* Ge2SiH2SeCl2 [P21/c]: r²SCAN+rVV10 E_form -0.5 eV atom⁻¹